Within a mean-field microkinetic model on RPBE//rev-vdW-DF2 (worse than guessing on published processes), thermal ALD of MoSi2 on Si-terminated hexagonal MoSi2(10-11) from Mo(CO)6, then Si3H8 (doses: 10 Pa for 2 s then 100 Pa for 10 s, with 5 s purges) (remark: this model missed its lab check; the model has no sink for the precursor's carbon, so any that stays limits growth; no growth of MoSi2; that may be false, as this functional puts deposition too far uphill) is found to have a net number of Mo atoms deposited per unit area per cycle at 100 °C of 0.00 atoms/nm², a net number of Si atoms deposited per unit area per cycle at 100 °C of 0.00 atoms/nm², a net number of Mo atoms deposited per unit area per cycle at 200 °C of 0.00 atoms/nm², a net number of Si atoms deposited per unit area per cycle at 200 °C of 0.00 atoms/nm², a net number of Mo atoms deposited per unit area per cycle at 300 °C of 0.00 atoms/nm² and a net number of Si atoms deposited per unit area per cycle at 300 °C of 0.00 atoms/nm². Within a mean-field microkinetic model on rev-vdW-DF2 (worse than guessing on published processes), thermal atomic layer deposition of Mo$_{2}$N from MoCl$_{4}$ followed by H$_{2}$ and then NH$_{3}$ on the Mo/N-terminated (001) surface of β-Mo$_{2}$N (doses: 10 Pa for 2 s then 100 Pa for 10 s then 100 Pa for 10 s, with 5 s purges) (remark: this model missed its lab check; the model lacks some of a nitride's states, so a lack of growth may be false; saturation is unsure, as dense layers rebuild the surface; no growth of Mo2N; that may be false, as this functional puts deposition too far uphill) is found to have a net number of Mo atoms deposited per unit area per cycle at 100 °C of 0.00 atoms/nm², a net number of N atoms deposited per unit area per cycle at 100 °C of 0.00 atoms/nm², a net number of Mo atoms deposited per unit area per cycle at 200 °C of 0.00 atoms/nm², a net number of N atoms deposited per unit area per cycle at 200 °C of 0.00 atoms/nm², a net number of Mo atoms deposited per unit area per cycle at 300 °C of 0.0065 atoms/nm² and a net number of N atoms deposited per unit area per cycle at 300 °C of 0.0065 atoms/nm². Within a mean-field microkinetic model on r2SCAN+rVV10//rev-vdW-DF2 (worse than guessing on published processes), MoF$_{6}$/SiH$_{4}$/H$_{2}$ thermal ALD of Mo$_{5}$Si$_{3}$ (dosed in that order) on Si-terminated Mo$_{5}$Si$_{3}$(110) (doses: 10 Pa for 2 s then 100 Pa for 10 s then 100 Pa for 10 s, with 5 s purges) (remark: this model missed its lab check; some by-products' volatility is assumed; saturation is unsure, as dense layers rebuild the surface; no growth of Mo5Si3; that may be false, as this functional puts deposition too far uphill; the amount may depend on the film's assumed reach) is found to have a net number of Mo atoms deposited per unit area per cycle at 200 °C of 0.00 atoms/nm² and a net number of Si atoms deposited per unit area per cycle at 200 °C of 0.00 atoms/nm².